compound	symmetry	theory	result
TlAl7Cr7SnSb8O48	C2	r²SCAN+U	K0 225 GPa
Sc5As4Se	Immm, No. 71	r²SCAN+rVV10	net spin moment 0.00 μB per atom